Computed values

Zn2MgO3 [P3m1, no. 156] was studied in GGA-PBE, where its cell length a equals 3.294 Å, its unit-cell parameter c equals 15.75 Å, its ρ equals 4.559 g/cm^3, its average distance from each atom to its closest neighbor equals 1.998 Å, its min. Zn–1NN distance equals 2.002 Å and its maximum distance from Zn to its first-shell neighbors equals 2.019 Å.
rutile MgF2 [P4_2/mnm, no. 136] was studied in GGA-PBEsol, where its cell length a equals 4.625 Å, its unit-cell parameter c equals 3.055 Å, its ρ equals 3.166 g/cm^3, its average distance from each atom to its closest neighbor equals 1.984 Å, its min. F–1NN distance equals 1.984 Å and its maximum distance from F to its first-shell neighbors equals 1.997 Å. In the lab, MgF2 (P42/mnm) shows a = 4.64, c = 3.06 Å (rutile) and a density of 3.18 g/cm³ (sellaite).